ferroelectric orthorhombic (Pca2_1) Hf₀.₅Zr₀.₅O₂(001) sandwiched between RuAl(110) electrodes under short-circuit conditions, 8 cation planes thick, ordered alloy, CsCl-type RuAl strained to fit the film, abrupt single-domain model, polarization counted from cubic fluorite, with 1 O removed for each outermost cation at its top interface, polarized away from the top interface, at the interface that the polarization points toward; r2SCAN+rVV10 (remark: not checked against measurements; the film reconstructed here); number of contacts per unit area between film O and electrode Al atoms: 5.0 per nm²; d_min(O_film–Al_electrode): 1.82 angstrom; mean interfacial bond length between film O and electrode Al: 1.92 angstrom; number of contacts per unit area between film O and electrode Ru atoms: 5.0 per nm²; d_min(O_film–Ru_electrode): 2.18 angstrom; mean interfacial bond length between film O and electrode Ru: 2.25 angstrom